First-principles data

compound & case & functional & remark & result \\
\hline
a free-standing (101) film of 6 cation layers cut from tetragonal (P42/nmc) HfO2 & indexed on a 3.6 × 3.6 × 5.2 Å cell, bare, doped with 1 Al for Hf and 1 interstitial H per 45 Å² cell, dopants in the outermost cation layer & LDA on r²SCAN+rVV10 geometries & not checked against measurements; includes the doped film's leaving its phase & energy of solution of aluminum from corundum and H2O, forming monoclinic HfO2 -0.729 eV per Al; change in vacuum-level discontinuity on dopant incorporation (surface near the dopants minus remote surface) -2.57 eV \\
a free-standing (100) film of 6 cation layers cut from polar orthorhombic (Pca21) ZrO2 & polar axis c, 1×2 cell, bare, doped with 1 Al for Zr and 1 interstitial H per 51 Å² cell, dopants in the outermost cation layer & one-shot HSE06 on r²SCAN+rVV10 orbitals and geometries & not checked against measurements; the doped film is only metastable & energy of solution of aluminum from corundum and H2O, forming monoclinic ZrO2 -1.047 eV per Al \\